Simulation summary

CuAlGeS4 in I-4 by HSE06 => calculated smallest direct gap 3.17 eV
CaAgAsO₄ in Cmcm by r2SCAN => ΔHf -1.84 eV/atom